Computed values

DFT (r2SCAN) run on PdZrMg2 (Cmcm) finished: reflectance at 450 nm = 52 %, reflectance at 550 nm = 61 %, reflectance at 633 nm = 64 %, reflectance at 650 nm = 64 %
DFT (r2SCAN) run on Zn5Co4 (I4/mmm) finished: reflectance at 450 nm = 49 %, reflectance at 550 nm = 50 %, reflectance at 633 nm = 46 %, reflectance at 650 nm = 47 %
DFT (r2SCAN) run on Zr2CBi (R-3m) finished: reflectance at 450 nm = 45 %, reflectance at 550 nm = 56 %, reflectance at 633 nm = 51 %, reflectance at 650 nm = 50 %
DFT (r2SCAN) run on AlIr4Sr2Ge3 (P-4m2) finished: reflectance at 450 nm = 51 %, reflectance at 550 nm = 48 %, reflectance at 633 nm = 55 %, reflectance at 650 nm = 55 %
DFT (r2SCAN) run on La8NiSn2 (C2/m) finished: reflectance at 450 nm = 54 %, reflectance at 550 nm = 56 %, reflectance at 633 nm = 57 %, reflectance at 650 nm = 57 %
DFT (r2SCAN) run on InNiMg3 (Pmma) finished: reflectance at 450 nm = 72 %, reflectance at 550 nm = 70 %, reflectance at 633 nm = 68 %, reflectance at 650 nm = 69 %
DFT (r2SCAN) run on Ga5Mg7 (C2/m) finished: reflectance at 450 nm = 86 %, reflectance at 550 nm = 86 %, reflectance at 633 nm = 86 %, reflectance at 650 nm = 86 %
DFT (r2SCAN) run on AuSc4GeC (Cmcm) finished: reflectance at 450 nm = 43 %, reflectance at 550 nm = 51 %, reflectance at 633 nm = 46 %, reflectance at 650 nm = 45 %
DFT (r2SCAN) run on Al3Pd4Mn (R-3m) finished: reflectance at 450 nm = 37 %, reflectance at 550 nm = 50 %, reflectance at 633 nm = 59 %, reflectance at 650 nm = 62 %
DFT (r2SCAN) run on Zr4PdPt (Cmmm) finished: reflectance at 450 nm = 58 %, reflectance at 550 nm = 60 %, reflectance at 633 nm = 62 %, reflectance at 650 nm = 62 %
DFT (r2SCAN) run on AgCu3Sr2P4 (P-4m2) finished: reflectance at 450 nm = 33 %, reflectance at 550 nm = 25 %, reflectance at 633 nm = 37 %, reflectance at 650 nm = 38 %
DFT (r2SCAN) run on Zn5Sr (Cmcm) finished: reflectance at 450 nm = 60 %, reflectance at 550 nm = 63 %, reflectance at 633 nm = 56 %, reflectance at 650 nm = 55 %
DFT (r2SCAN) run on AuTa5S (F-43m) finished: reflectance at 450 nm = 49 %, reflectance at 550 nm = 50 %, reflectance at 633 nm = 53 %, reflectance at 650 nm = 54 %
DFT (r2SCAN) run on TiMnRu2 (Fm-3m) finished: reflectance at 450 nm = 60 %, reflectance at 550 nm = 56 %, reflectance at 633 nm = 54 %, reflectance at 650 nm = 54 %
DFT (r2SCAN) run on AlMo2V (Ama2) finished: reflectance at 450 nm = 59 %, reflectance at 550 nm = 58 %, reflectance at 633 nm = 58 %, reflectance at 650 nm = 58 %
DFT (r2SCAN) run on LaPtAu4 (R3m) finished: reflectance at 450 nm = 53 %, reflectance at 550 nm = 50 %, reflectance at 633 nm = 56 %, reflectance at 650 nm = 57 %
r²SCAN+rVV10 run on Bi2Sc3Sb (Immm) finished: reflectance at 450 nm = 47 %, reflectance at 550 nm = 46 %, reflectance at 633 nm = 46 %, reflectance at 650 nm = 46 %
DFT (r2SCAN) run on La3Ga2Si2 (C2/m) finished: reflectance at 450 nm = 49 %, reflectance at 550 nm = 49 %, reflectance at 633 nm = 50 %, reflectance at 650 nm = 51 %
DFT (r2SCAN) run on HfTaFeCo (F-43m) finished: reflectance at 450 nm = 50 %, reflectance at 550 nm = 51 %, reflectance at 633 nm = 52 %, reflectance at 650 nm = 52 %
DFT (r2SCAN) run on AlZr4C2Se (P-6m2) finished: reflectance at 450 nm = 39 %, reflectance at 550 nm = 44 %, reflectance at 633 nm = 46 %, reflectance at 650 nm = 47 %
DFT (r2SCAN) run on Ag2Pt5Fe (I4/mmm) finished: reflectance at 450 nm = 66 %, reflectance at 550 nm = 67 %, reflectance at 633 nm = 68 %, reflectance at 650 nm = 68 %
DFT (r2SCAN) run on GaCuMgBa (R3m) finished: reflectance at 450 nm = 41 %, reflectance at 550 nm = 45 %, reflectance at 633 nm = 56 %, reflectance at 650 nm = 55 %
DFT (r2SCAN) run on NiW2B2 (P4/mbm) finished: reflectance at 450 nm = 50 %, reflectance at 550 nm = 53 %, reflectance at 633 nm = 58 %, reflectance at 650 nm = 58 %
DFT (r2SCAN) run on Ni9YSi3 (C2/m) finished: reflectance at 450 nm = 55 %, reflectance at 550 nm = 61 %, reflectance at 633 nm = 62 %, reflectance at 650 nm = 63 %
r²SCAN+rVV10 run on IrCa2Ba (Cmcm) finished: reflectance at 450 nm = 44 %, reflectance at 550 nm = 49 %, reflectance at 633 nm = 50 %, reflectance at 650 nm = 50 %
DFT (r2SCAN) run on Zn2IrSc (I4/mmm) finished: reflectance at 450 nm = 59 %, reflectance at 550 nm = 47 %, reflectance at 633 nm = 44 %, reflectance at 650 nm = 43 %
DFT (r2SCAN) run on Ga4La3Ge4 (Immm) finished: reflectance at 450 nm = 51 %, reflectance at 550 nm = 56 %, reflectance at 633 nm = 60 %, reflectance at 650 nm = 61 %
DFT (r2SCAN) run on CuRh4Ti3 (R-3m) finished: reflectance at 450 nm = 58 %, reflectance at 550 nm = 52 %, reflectance at 633 nm = 49 %, reflectance at 650 nm = 49 %
r²SCAN+rVV10 run on EuMnBi2 (I4/mmm) finished: reflectance at 450 nm = 41 %, reflectance at 550 nm = 39 %, reflectance at 633 nm = 42 %, reflectance at 650 nm = 43 %
DFT (r2SCAN) run on PdGeAs4 (P2_1/c) finished: reflectance at 450 nm = 58 %, reflectance at 550 nm = 57 %, reflectance at 633 nm = 58 %, reflectance at 650 nm = 59 %
DFT (r2SCAN) run on AgCa2 (P-62m) finished: reflectance at 450 nm = 65 %, reflectance at 550 nm = 75 %, reflectance at 633 nm = 75 %, reflectance at 650 nm = 75 %
DFT (r2SCAN) run on Zn2PtMn (I4/mmm) finished: reflectance at 450 nm = 62 %, reflectance at 550 nm = 59 %, reflectance at 633 nm = 56 %, reflectance at 650 nm = 56 %